Simulation summary

| formula | symmetry | system | functional | remark | magnetization M [μ_B/atom] | experiment |
|---|---|---|---|---|---|---|
| In2VFCl4 | P4/mmm | - | DFT (r2SCAN) | - | 0.25 | - |
| Sc3CoCu2 | P4/mmm | (101) surface, 9.0 Å film | DFT (LDA) | - | 0.00 | - |
| Sc$_4$FeCo$_3$ | I4/mmm, No. 139 | (1 0 0) slab, film thickness 6.5 Å | hybrid DFT (HSE06) | - | 0.38 | - |
| NiWO$_4$ (nickel tungstate) | P2$_1$/c, No. 14 | (0 1 0) slab, film thickness 9.3 Å | DFT (r2SCAN) | - | 0.33 | - |
| ZrFe$_4$Si$_2$ | P4$_2$/mnm, No. 136 | - | PBEsol+SOC | - | 0.79 | - |
| Fe$_2$Co$_2$Ni | I4mm, No. 107 | - | r²SCAN+rVV10 | - | 2.00 | - |
| TiFe2Rh | - | (110) film, about 8 Å thick | MS-B86bl | doubtful | 1.15 | - |
| MnFe$_3$ | I4/mmm, No. 139 | - | DFT-PBEsol | doubtful | 0.11 | - |
| HfVO$_4$ | P2$_1$/c, No. 14 | (0 0 1) slab, film thickness 4.9 Å | hybrid DFT (HSE06) | - | 0.17 | - |
| MnPt$_3$ | P6$_3$/mmc, No. 194 | (0001) slab, film thickness 6.7 Å | DFT (r2SCAN) | - | 1.23 | - |
| CoSn4 | P4/nbm | (100) surface, 6.2 Å film | hybrid DFT (HSE06) | - | 0.27 | - |
| Cs$_2$KCrBr$_6$ | Fm-3m, No. 225 | (1 1 0) slab, film thickness 7.9 Å | hybrid DFT (HSE06) | - | 0.30 | - |
| NaErCl$_4$ | P2/c, No. 13 | - | hybrid DFT (HSE06) | - | 0.50 | - |
| ZrMn$_2$B$_2$ | I4/mmm, No. 139 | (1 0 0) slab, film thickness 6.7 Å | DFT (r2SCAN) | - | 0.94 | - |
| Fe (iron) | P6/mmm, No. 191 | - | hybrid DFT (HSE06) | - | 3.05 | Fe (bcc α): saturation moment per atom = 2.2 μB |
| BaFeO$_6$I | P312, No. 149 | - | TASK | not the ground state | 0.56 | - |
| Mn$_2$Fe$_2$Co$_3$ | I4/mmm, No. 139 | (1 0 1) slab, film thickness 8.2 Å | DFT (r2SCAN) | - | 2.40 | - |
| Ru$_2$Ir$_3$Co$_2$ | C2/m, No. 12 | (1 0 0) slab, film thickness 4.3 Å | r²SCAN+rVV10 | - | 0.85 | - |
| BaCuMnSe$_3$ | Cmcm, No. 63 | - | DFT (r2SCAN) | - | 0.67 | - |
| Mn2CoZn | - | (110) film, about 8 Å thick | DFT (r2SCAN) | - | 2.13 | - |
| half-Heusler NiMnSb | - | (1 1 0) slab, film thickness 8.2 Å | DFT-PBEsol | - | 1.33 | - |
| MnPd3Pt2 | C2 | - | BLYP | not the ground state | 0.77 | - |
| CrTeSe$_4$ | P2/m, No. 10 | - | rev-vdW-DF2 | - | 0.36 | - |
| IrCo$_2$Al | P4/mmm, No. 123 | (1 1 0) slab, film thickness 5.5 Å | DFT (LDA) | - | 0.36 | - |
| CrSbS$_3$ (chromium antimony trisulfide) | Pnma, No. 62 | (0 0 1) slab, film thickness 18.8 Å | DFT-PBEsol | - | 0.60 | - |
| CoCr$_2$Se$_4$ | C2/m, No. 12 | - | r²SCAN+rVV10 | - | 1.02 | - |
| Fe$_2$GeO$_5$ | Cmcm, No. 63 | (0 1 0) slab, film thickness 9.8 Å | r²SCAN+rVV10 | - | 1.24 | - |
| Fe5Ir | Cmmm | - | DFT (r2SCAN) | - | 2.38 | - |
| Mn$_8$Co$_3$NiAl$_4$ | P-43m, No. 215 | - | hybrid DFT (HSE06) | doubtful | 0.43 | - |
| Ca2MnI6 | R-3 | sheet, 2 layers | BEEF-vdW | - | 0.56 | - |
| Co$_6$PdNi | P3m1, No. 156 | (11-20) slab, film thickness 5.0 Å | DFT-PBEsol | - | 1.46 | - |
| CoNiZnGe | F-43m, No. 216 | (1 1 0) slab, film thickness 8.1 Å | BEEF-vdW | - | 0.01 | - |